First-principles data

Crystal & Space group & Functional & Result \\
\hline
Zr2Ta & Cm, no. 8 & r2SCAN & plasma frequency 3.50 eV; rms Fermi velocity 2.78 ×10⁵ m/s; resistivity times mean free path 12.0 ×10⁻¹⁶ Ω m²; lowest plasma frequency 2.80 eV; highest plasma frequency 4.46 eV; resistivity times mean free path along best axis 8.07 ×10⁻¹⁶ Ω m² \\
NiMnTeO6 & P42nm, no. 102 & r2SCAN+U & field gradient Vzz (Ni) 0.65 ×10²¹ V/m²; field gradient's asymmetry (Ni) 0.99; quadrupole coupling size (Ni) 2.54 MHz; highest NQR line (Ni) 1.46 MHz; field gradient Vzz (Mn) -0.89 ×10²¹ V/m²; field gradient's asymmetry (Mn) 0.09 \\